First-principles data

Ta2ZrTiO8 (space group Pmm2) by RPBE+U -> largest spin moment on one atom 0.923 μB